Computed values

PdAl3Bi3 (I4mm), on the lattice of PdIn3Bi3
functional: HSE06 hybrid DFT
calculated energy band gap: 0.00 eV

MgCd3S2TeSe (Pm), on the lattice of MgZn3S2TeSe
functional: HSE06 hybrid DFT
calculated direct band gap: 1.890 eV

HgIn4Bi4Te (R3m)
functional: MACE-MPA-0 (machine-learned potential)
isotropic shear modulus μ (Hill approximation): 12.67 GPa
aggregate Young's modulus Y (VRH): 33.90 GPa
elastic tensor component C11: 55.08 GPa
elastic tensor component C12: 25.87 GPa
elastic tensor component C13: 23.32 GPa
elastic tensor component C33: 57.89 GPa

CsScSSe (R3m)
functional: DFT (PBEsol)
electron effective mass m*: 0.49 mₑ

V6CrRu (P4/mmm)
functional: MS-PBEl
DOS within ~0.2 eV of E_F: 1.050 states/eV per atom

CsNiIrCl6 (P312)
functional: DFT-LDA
magnetic moment: 0.22 μ_B/atom

Gd3YCd12 (P-6m2)
functional: PET-OMat-S (machine-learned potential)
isotropic shear modulus μ (Hill approximation): 20.50 GPa
aggregate Young's modulus Y (VRH): 54.44 GPa
elastic tensor component C11: 74.60 GPa
elastic tensor component C12: 43.11 GPa
elastic tensor component C13: 34.30 GPa
elastic tensor component C33: 103.2 GPa

Cd3SnSi2O8 (C2/m)
functional: HSE06 hybrid DFT
E_form: -1.78 eV atom⁻¹

gadolinium cuprate (I4/mmm)
functional: PBEsol+DMFT
largest screened d-shell local moment in the paramagnetic phase: 0.224 μB
maximum instantaneous local moment of a d shell: 0.788 μB
quasiparticle mass enhancement factor m*/m_b: 1.952

FeCoPt (P63/mmc), at 4.5 GPa
functional: DFT (PBEsol)
remark: doubtful
spin-orbit-induced magnetic anisotropy energy (positive for an easy axis): -2.755 meV/atom
magnetocrystalline anisotropy constant K (K > 0 for an easy axis): -36.09 MJ/m³

CaCoGe (Pnma), at 6 GPa
functional: HISS
v_t (polycrystal): 3.085 km/s
elastic Debye temperature θ_D: 407.1 K

Ca2UAs2O10 (C2/m)
functional: DFT (PBEsol)
lowest zone-center optical phonon frequency (negative if imaginary): 18.50 cm^-1
⟨ε_∞⟩: 3.600
static refractive index n(0) averaged over directions: 1.897

ScGa2AlN4 (I-4)
functional: DFT (PBEsol)
bulk modulus: 177 GPa

GaAl4N2P3 (I-4m2)
functional: r2SCAN+D4
median energy of optical transitions: 5.634 eV

Ga4As3Bi (P-43m)
functional: HSE06 hybrid DFT
calculated direct band gap: 0.317 eV

CuMn3Ag2 (Pm)
functional: DFT (PBEsol)
E_form: 0.31 eV atom⁻¹

Cr2Pd3Pt5 (Pm), no spin
functional: OFR2
DOS within ~0.2 eV of E_F: 1.165 states/eV per atom
energy relative to the FM-initialized state: 372.4 meV per Cr atom

MnCo2Al4 (R-3m)
functional: LDA+SOC
DOS within ~0.2 eV of E_F: 0.469 states/eV per atom
largest on-site spin moment: 2.455 μB
magnitude of the largest atomic orbital magnetic moment: 0.028 μB

BaIrAlO6 (P-31m)
functional: DFT (PBEsol)
magnetic moment: 0.02 μ_B/atom

MgNi5Sn (P4/mmm), on the lattice of MgPd5Sn
functional: DFT (PBEsol)
magnetic moment: 0.17 μ_B/atom

C14H14N4O4 (P-1)
functional: r2SCAN+rVV10
calculated energy band gap: 1.90 eV

Pb3HgS4 (P4/mmm)
functional: vdW-DF3-opt2
remark: doubtful: it includes the strain energy of another functional's geometry
E_form: -0.51 eV atom⁻¹

Zr4FeCo (I422)
functional: DFT (PBEsol)
DOS within ~0.2 eV of E_F: 0.991 states/eV per atom

Zr3TiCo4Ge4 (Pm)
functional: MS1
DOS within ~0.4 eV of E_F: 0.665 states/eV per atom